Q: What does r2SCAN give for the (100) surface of Ni3Cu (space group P4/mmm) (ending in 2 Ni over NiCu)?
A: The work function is 4.3 eV.

Task: estimate the r2SCAN result for the (100) surface plane of cubic perovskite YRh₃B (top layer YRh, then Rh₂B and, on the other side, top layer Rh₂B, then YRh).
Answer: mean surface energy 2.20 J/m² and mean tensile surface stress averaged over directions 1.7 N/m

Task: estimate the r2SCAN result for a neutral nitrogen vacancy defect (Vac_N) in Ti₄GeN₂ (space group Cmcm, #63) (N-rich regime).
Answer: formation energy 4.1 eV

Q: What does r2SCAN give for the (10-10) surface plane of LaRhIn (space group P-62m, #189) (top layer La, then Rh)?
A: The surface energy is 1.1 J/m2.

Task: estimate the r2SCAN result for the (110) surface plane of YAgZrS₄ (space group Imma, #74) (top layer a half-occupied layer of Ag, then S, from the bulk band edges).
Answer: electron affinity 4.6 eV

Q: What does r2SCAN with HSE06 band edges give for magnesium incorporated on the terbium sublattice (Mg_Tb) in terbium tantalate (space group C2/c, #15) (remark: further charges may be stable)?
A: The unpaired electrons outside 4f shells (charge +3) is 0.00, the unpaired electrons outside 4f shells (charge 0) is 1 and the unpaired electrons outside 4f shells (charge -1) is 0.00.

Q: What does r2SCAN give for S on O's site next to interstitial O in β-Ga2O3 (space group C2/m)?
A: The binding energy (positive if they attract) (S_O(0) + O_i(0) → S_O–O_i(0)) is 1.49 eV and the binding energy (positive if they attract) (S_O(0) + O_i(-2) → S_O–O_i(-2)) is -0.21 eV.

Task: estimate the r2SCAN+rVV10 result for the (10-12) surface plane of GeAs₄Se₇ (space group P-3m1, #164) (top layer a half-occupied layer of GeSe, then AsSe, from the bulk band edges).
Answer: electron affinity 4.6 eV

Q: What does r2SCAN give for a dilute S solute in BiTi₈O₇ (space group Cmmm, #65) (remark: it replaces O)?
A: The heat of solution at saturation is 1.14 eV and the change of volume is 8.5 Å³ per solute atom.

Q: What does r2SCAN give for a random alloy of BaₓSr₁₋ₓMoO₄ (x = 0.25) (space group I4₁/a, #88)?
A: The mean nearest neighbour distances (Ba–O) is 2.72 Å and the mean nearest neighbour distances (Sr–O) is 2.62 Å.

Q: What does HSE06 give for the (102) surface plane of warwickite-type MgGaO(BO₃) (top layer MgGa, then MgGaO₈, from the bulk band edges)?
A: The electron affinity is 2.6 eV.

Q: What does r2SCAN give for the (100) surface plane of Ca₂Ir₃Al₉ (space group Cmcm, #63) (top layer CaIrAl₂, then Al)?
A: The outer atoms move out from slab middle (Ca) is 0.41 Å, the outer atoms move out from slab middle (Al) is -0.05 Å and the outer atoms move out from slab middle (Ir) is -0.16 Å.